Relaxed structures from a DFT study of the aqueous cleavage of the Si-Ge bond of SiH2(GeH3)-GeH3 (a cluster model of SiGe) by F⁻; 1 further explicit water

They can include metastable forms and fragments. Learned potentials proposed many of the starting structures.

The reactants' complex (1 F, 2 Ge, 10 H, 1 O and 1 Si atoms, charge -1, singlet), relaxed in B3LYP-D4 in a continuum of water:
15
pbc="F F F"
Ge -0.111 -1.326 -1.45
Si -0.129 -1.041 0.923
Ge 1.762 0.242 1.617
F -3.132 1.222 -1.166
O -1.045 2.414 -0.498
H 1.056 -2.252 -1.855
H 0.087 0.025 -2.168
H -1.423 -1.958 -1.961
H -1.386 -0.375 1.356
H -0.077 -2.379 1.574
H 1.729 0.527 3.134
H 1.813 1.592 0.875
H 3.065 -0.524 1.304
H -1.892 1.909 -0.781
H -0.316 1.925 -0.905

The products' complex (1 F, 2 Ge, 10 H, 1 O and 1 Si atoms, charge -1, singlet), relaxed in B3LYP-D4 in a continuum of water:
15
pbc="F F F"
Ge 2.086 -0.242 -0.049
Si 0.014 -1.105 -1.379
Ge -1.796 1.075 1.655
F -1.336 -1.742 -2.259
O -0.467 0.456 -1.819
H 1.973 0.754 1.167
H 3.307 0.399 -0.817
H 2.808 -1.458 0.649
H 0.98 -1.874 -2.216
H -0.459 -1.727 -0.111
H -0.835 0.048 2.275
H -2.656 1.707 2.766
H -0.988 2.176 0.949
H -2.714 0.374 0.64
H 0.084 1.16 -1.451

An intermediate (1 F, 2 Ge, 10 H, 1 O and 1 Si atoms, charge -1, singlet), relaxed in B3LYP-D4 in a continuum of water:
15
pbc="F F F"
Ge -1.277 -0.137 2.32
Si -0.778 -0.593 -0.149
Ge 1.47 0.183 0.14
F -0.505 -0.951 -1.917
O 0.641 0.839 -3.578
H -2.753 -0.46 2.756
H -0.461 -0.938 3.398
H -1.121 1.334 2.853
H -1.853 0.368 -0.523
H -1.112 -2.028 0.069
H 2.393 0.099 -1.105
H 1.477 1.666 0.589
H 2.182 -0.602 1.27
H 1.483 1.036 -3.141
H 0.214 0.184 -2.981

An intermediate (1 F, 2 Ge, 10 H, 1 O and 1 Si atoms, charge -1, singlet), relaxed in B3LYP-D4 in a continuum of water:
15
pbc="F F F"
Ge 0.516 -0.256 -1.713
Si -0.72 -1.906 -0.507
Ge -0.054 0.679 2.194
F -1.034 -3.095 -1.634
O 0.695 3.339 0.153
H 1.866 0.031 -1.028
H -0.277 1.065 -1.784
H 0.797 -0.721 -3.161
H -2.082 -1.516 -0.084
H 0.031 -2.646 0.529
H -1.359 0.207 2.997
H 0.915 -0.367 2.927
H -0.347 -0.333 0.958
H 0.496 2.654 0.838
H 0.557 2.866 -0.683

An intermediate (1 F, 2 Ge, 10 H, 1 O and 1 Si atoms, charge -1, singlet), relaxed in B3LYP-D4 in a continuum of water:
15
pbc="F F F"
Ge -0.493 -0.39 -1.833
Si 0.191 1.772 -1.083
Ge -0.333 -1.259 2.42
F -0.768 2.765 -2.042
O 1.628 0.537 0.389
H -1.241 -0.289 -3.183
H -1.445 -1.055 -0.818
H 0.715 -1.329 -2.031
H -0.254 2.204 0.256
H 1.533 2.234 -1.493
H -0.233 -1.658 3.969
H -0.784 -2.718 1.94
H -1.829 -0.697 2.529
H 1.103 -0.02 1.041
H 2.209 -0.097 -0.061
